DFT results

[ωB97M-V/SMD//B3LYP-D4] HBr-mediated Al–N bond scission in the AlN model cluster Al(OH)2(H2O)-NH2 in water, pathway with the new ligand coordinating to the metal first, 3 additional explicit waters, preformed etchant complex at 1 mol/L (remark: this method missed its lab check; includes the metal's uptake of water; the metal may hold too few waters): relative electronic energy of the pre-reactive complex (separated reactants set to zero) = -89.4 kJ/mol, TS1 electronic energy relative to infinitely separated reactants (Al-Br bond forming, H transferring) = -57.9 kJ/mol, Eel(intermediate) − Eel(separated reactants) with the bond intact and a new non-H2O ligand on the metal = -70.9 kJ/mol, ΔE(TS2, Al–N cleavage) relative to separated reactants = -15.5 kJ/mol, electronic energy of the post-reactive complex measured from the reactants at infinite separation = -77.3 kJ/mol
[ωB97M-V/SMD//B3LYP-D4] the aqueous cleavage of the Mo-N bond of MoO2(OH)-NHMoO2OH (a cluster model of the oxidised surface of a nitride of Mo) by HF, 3 further explicit waters, etchant at 1 mol/L, a path on which the metal first binds the new group (remark: this method missed its lab check; includes the metal's uptake of water; the metal may hold too few waters; forms with a further bridge, which can be much lower, were left out): relative electronic energy of the pre-reactive complex (separated reactants set to zero) = -85.5 kJ/mol, TS1 electronic energy relative to infinitely separated reactants (Mo-F bond forming, H transferring) = -73.4 kJ/mol, Eel(intermediate) − Eel(separated reactants) with the bond intact and a new non-H2O ligand on the metal = -116.9 kJ/mol, ΔE(TS2, Mo–N cleavage) relative to separated reactants = -83.4 kJ/mol, electronic energy of the post-reactive complex measured from the reactants at infinite separation = -170.5 kJ/mol
[ωB97M-V/SMD//B3LYP-D4] the aqueous cleavage of the Zr-O bond of Zr(OH)3-OZr(OH)3 (a cluster model of ZrO2) by H3PO4, 1 further explicit water, etchant at 1 mol/L, a path on which the metal first binds the new group (remark: this method missed its lab check; includes the metal's uptake of water; the metal may hold too few waters; forms with a further bridge, which can be much lower, were left out): relative electronic energy of the pre-reactive complex (separated reactants set to zero) = -117.9 kJ/mol, electronic energy of TS1 (Zr–O bond formation) relative to the isolated reactants = -116.4 kJ/mol, Eel(INT1, bond intact, new non-water group on the metal) − Eel(separated reactants) = -168.8 kJ/mol, TS2 electronic energy (H transfer, vs. free reactants) = -139.7 kJ/mol, electronic energy ΔE of intermediate 2 measured from the isolated reactants, with the bond retained and a new non-aqua ligand on the metal = -159.9 kJ/mol, electronic energy of TS3 (Zr–O bond formation) relative to separated reactants = -147.2 kJ/mol
[ωB97M-V/SMD//B3LYP-D4] aqueous cleavage of the Si-O bond of Si(OH)3-OPO(OH)2 (a cluster model of phosphosilicate glass) by two HF, explicit solvation by 3 extra waters, 1 molar etchant in preassociated form, associative channel (remark: this method missed its lab check): relative electronic energy of the pre-reactive complex (separated reactants set to zero) = -67.8 kJ/mol, TS1 electronic energy relative to infinitely separated reactants (Si-F bond forming, H transferring) = -44.0 kJ/mol, ΔE_elec of the intermediate (adduct) vs. separated reactants = -95.7 kJ/mol, ΔE(TS2, Si–O cleavage) relative to separated reactants = -73.7 kJ/mol, electronic energy of the post-reactive complex measured from the reactants at infinite separation = -96.8 kJ/mol